(1 1 0) orthorhombic Ti₃AlO surface (space group #63), 8.7 Å film / WC / DOS near EF (about ±0.2 eV): 1.000 states/eV per atom
orthorhombic HRhS₂ (space group #31) / TPSS / CBM effective mass: 0.34 m_e
orthorhombic SiCl₂ (space group #62), As_Si defect, 1 in 8 / LDA (remark: doubtful) / total spin moment per cell: 0.141 μB / max. atomic spin moment ms: 0.014 μB
(1 1 0) tetragonal Mn₄FePtNi₄ surface (space group #99), 6.1 Å film / HSE06 / DOS near EF (about ±0.2 eV): 0.224 states/eV per atom / near-EF spin polarization: -7.68 % / max. atomic spin moment ms: 4.146 μB
(1 0 0) tetragonal Fe₇Si surface (space group #139), 3.9 Å film / HISS (remark: doubtful: the cells may be in different spin or electronic states, so their differences needn't come from the stated change) / electron work function: 4.47 eV
(1 0 0) monoclinic Pt₇Ag₄ surface (space group #12), 8.9 Å film / LDA / DOS near EF (about ±0.2 eV): 0.938 states/eV per atom
orthorhombic Zn₃Ga₂Si₃N₈ (space group #35), neutral Va_N defect (next to 1 Ga and 3 Si), 32-atom cell / HSE06 / calculated energy gap between occupied and unoccupied states: 0.000 eV
(1 0 0) tetragonal FePtCu₂ surface (space group #119), 5.5 Å film / SevenNet-0 (machine-learned potential) / E_surf: 1.66 J/m²
(0 1 0) monoclinic CuP₄ surface (space group #14), 9.7 Å film / HSE06 (remark: doubtful: it includes the strain energy of another functional's geometry) / E_surf: 0.58 J/m²
Zr5Si4 (space group P63/mcm) / BEEF-vdW / DOS near EF (about ±0.4 eV): 0.532 states/eV per atom
tetragonal CrOF₃ (space group #76), neutral Va_O defect, 40-atom cell, from the pure elements / PBEsol / defect formation enthalpy ΔHf: 1.79 eV
(0001) hexagonal TaCo₃ surface (space group #194), 4.1 Å film / PET-OMat-S (machine-learned potential) / E_surf: 2.36 J/m²